Relaxed structures from a DFT study of SiMe3Cl adsorbed on hydroxylated MgO(111), with 13.1 bridging OH per nm²

They can include metastable forms and reference structures, such as a clean host or a free molecule. Learned potentials proposed many of the starting structures, and made any amorphous part.

A slab (C3ClH33Mg36O48Si), relaxed in r2SCAN+rVV10 with the first 36 atoms held:
122
Lattice="10.2758 0 0 -5.1379 8.8991 0 0 0 30" pbc="T T F"
H 0.854 1.482 5
H 5.992 1.482 5
H 3.423 2.966 5
H 8.561 2.966 5
H 0.854 4.449 5
H 5.992 4.449 5
H -1.714 5.932 5
H 3.423 5.932 5
H 0.854 7.415 5
H 5.992 7.415 5
H -1.714 8.898 5
H 3.424 8.898 5
O 0.855 1.48 5.954
O 5.993 1.48 5.954
O 3.424 2.963 5.954
O 8.562 2.963 5.954
O 0.855 4.446 5.954
O 5.993 4.446 5.954
O -1.714 5.929 5.954
O 3.424 5.929 5.954
O 0.855 7.412 5.954
O 5.993 7.412 5.954
O -1.714 8.896 5.954
O 3.424 8.896 5.954
Mg 2.567 1.48 7.016
Mg 7.705 1.48 7.016
Mg -0.002 2.963 7.016
Mg 5.136 2.963 7.016
Mg 2.567 4.446 7.016
Mg 7.705 4.446 7.016
Mg -0.002 5.93 7.016
Mg 5.136 5.93 7.016
Mg -2.57 7.413 7.016
Mg 2.567 7.413 7.016
Mg -0.002 8.896 7.016
Mg 5.136 8.896 7.016
O 4.28 1.48 8.233
O 9.417 1.48 8.233
O 1.711 2.964 8.233
O 6.849 2.965 8.236
O -0.859 4.448 8.237
O 4.28 4.447 8.234
O 1.709 5.93 8.236
O 6.85 5.928 8.237
O -0.857 7.412 8.237
O 4.28 7.413 8.233
O -3.427 8.896 8.232
O 1.71 8.896 8.234
Mg 0.855 1.479 9.441
Mg 5.992 1.481 9.447
Mg 3.425 2.963 9.443
Mg 8.561 2.965 9.448
Mg 0.853 4.448 9.448
Mg 5.993 4.445 9.45
Mg 3.423 5.93 9.447
Mg 0.855 7.412 9.45
Mg 5.993 7.413 9.446
Mg -1.715 8.896 9.446
Mg 3.423 8.895 9.443
Mg -1.714 5.929 9.453
O -0.002 2.963 10.649
O 2.567 1.48 10.655
O 7.704 1.48 10.656
O 5.135 2.962 10.659
O 2.568 4.447 10.656
O 7.706 4.443 10.674
O 0 5.927 10.674
O 5.135 5.931 10.658
O -2.573 7.416 10.659
O 2.569 7.413 10.659
O -0.003 8.898 10.658
O 5.136 8.896 10.654
Mg 1.709 0 11.879
Mg 4.279 1.481 11.878
Mg 9.419 1.479 11.857
Mg 1.71 2.961 11.857
Mg 6.85 2.96 11.892
Mg -0.856 4.443 11.899
Mg 4.277 4.445 11.871
Mg 1.712 5.927 11.892
Mg 6.844 5.931 11.878
Mg -0.857 7.417 11.878
Mg 4.279 7.414 11.878
Mg 1.713 8.898 11.871
O 8.563 0.002 12.938
O 0.851 1.486 12.933
O 5.99 1.475 12.943
O 3.418 2.964 12.938
O 8.566 2.953 12.949
O 0.86 4.437 12.949
O 5.985 4.446 12.938
O -1.719 5.937 12.94
O 3.429 5.929 12.943
O 0.858 7.419 12.938
O 5.993 7.414 12.943
O -1.716 8.896 12.943
H 3.419 0.043 13.895
H 8.587 0.023 13.892
H 0.832 1.52 13.886
H 6.017 1.51 13.896
H -1.556 2.807 13.88
H 3.389 2.955 13.892
H 0.912 4.233 13.88
H 5.88 4.458 13.885
H 3.387 5.925 13.896
H -1.793 6.068 13.881
H 5.956 7.442 13.895
H 0.901 7.514 13.886
H 7.678 4.344 14.913
H 0.1 5.897 14.916
C 7.633 4.452 16.001
C 0.026 5.99 16.004
Cl 0.077 2.815 16.208
H 7.058 5.356 16.23
H -0.468 6.94 16.233
H 7.093 3.596 16.412
H 1.036 6.028 16.417
Si -0.939 4.577 16.724
C -0.973 4.634 18.583
H -1.492 5.534 18.924
H -1.495 3.768 18.994
H 0.036 4.649 18.996

A slab (C3ClH33Mg36O48Si), relaxed in r2SCAN+rVV10 with the first 36 atoms held:
122
Lattice="10.2758 0 0 -5.1379 8.8991 0 0 0 30" pbc="T T F"
H 0.854 1.482 5
H 5.992 1.482 5
H 3.423 2.966 5
H 8.561 2.966 5
H 0.854 4.449 5
H 5.992 4.449 5
H -1.714 5.932 5
H 3.423 5.932 5
H 0.854 7.415 5
H 5.992 7.415 5
H -1.714 8.898 5
H 3.424 8.898 5
O 0.855 1.48 5.954
O 5.993 1.48 5.954
O 3.424 2.963 5.954
O 8.562 2.963 5.954
O 0.855 4.446 5.954
O 5.993 4.446 5.954
O -1.714 5.929 5.954
O 3.424 5.929 5.954
O 0.855 7.412 5.954
O 5.993 7.412 5.954
O -1.714 8.896 5.954
O 3.424 8.896 5.954
Mg 2.567 1.48 7.016
Mg 7.705 1.48 7.016
Mg -0.002 2.963 7.016
Mg 5.136 2.963 7.016
Mg 2.567 4.446 7.016
Mg 7.705 4.446 7.016
Mg -0.002 5.93 7.016
Mg 5.136 5.93 7.016
Mg -2.57 7.413 7.016
Mg 2.567 7.413 7.016
Mg -0.002 8.896 7.016
Mg 5.136 8.896 7.016
O 4.281 1.48 8.238
O 9.419 1.48 8.232
O 1.712 2.963 8.235
O 6.847 2.964 8.235
O -0.858 4.447 8.233
O 4.281 4.445 8.236
O 1.711 5.93 8.234
O 6.849 5.93 8.234
O -0.857 7.414 8.236
O 4.28 7.413 8.233
O -3.426 8.896 8.235
O 1.709 8.896 8.235
Mg 0.856 1.48 9.445
Mg 5.992 1.48 9.449
Mg 8.563 2.963 9.443
Mg 0.855 4.447 9.445
Mg 5.992 4.447 9.447
Mg -1.713 5.93 9.447
Mg 3.425 5.929 9.447
Mg 0.854 7.412 9.447
Mg 5.993 7.413 9.445
Mg 3.425 8.896 9.443
Mg 3.425 2.962 9.452
Mg -1.713 8.898 9.452
O 7.71 1.48 10.647
O 2.568 1.48 10.662
O -0.001 2.964 10.656
O 5.136 2.962 10.672
O -2.568 4.447 10.655
O 2.568 4.448 10.659
O -0.002 5.929 10.659
O 5.136 5.93 10.658
O -2.57 7.412 10.659
O 2.57 7.412 10.655
O -0.002 8.897 10.672
O 5.137 8.896 10.656
Mg 4.287 1.48 11.909
Mg 9.417 1.48 11.872
Mg 1.709 2.962 11.872
Mg 6.854 2.966 11.866
Mg -0.858 4.444 11.879
Mg 4.28 4.449 11.886
Mg -3.425 5.932 11.871
Mg 1.713 5.927 11.872
Mg -0.857 7.41 11.886
Mg 4.279 7.415 11.879
Mg -3.429 8.897 11.871
Mg 1.716 8.893 11.866
O 8.56 0 12.939
O 0.855 1.48 12.941
O 6.012 1.48 12.948
O 3.417 2.967 12.943
O 8.56 2.96 12.94
O 0.856 4.446 12.94
O 5.998 4.449 12.937
O -1.716 5.926 12.942
O 3.422 5.933 12.942
O 0.86 7.411 12.937
O 5.994 7.413 12.94
O -1.721 8.892 12.943
H 6.327 1.476 13.849
H 8.542 0.026 13.893
H 0.788 1.48 13.892
H 8.541 2.932 13.894
H 3.323 2.979 13.891
H 0.828 4.429 13.893
H 6.071 4.527 13.884
H -1.696 5.933 13.896
H 3.442 5.927 13.896
H 0.933 7.335 13.885
H 5.966 7.43 13.893
H -1.816 8.882 13.891
H 5.114 2.99 14.99
H -0.034 8.868 14.998
C 5.079 3.017 16.084
C -0.071 8.848 16.091
Cl 7.853 1.473 16.195
H 4.031 3.095 16.39
H 5.597 3.915 16.429
H 0.436 7.947 16.444
H -1.121 8.783 16.395
Si 5.842 1.482 16.792
C 5.845 1.487 18.651
H 6.344 0.601 19.047
H 4.82 1.495 19.031
H 6.357 2.367 19.042
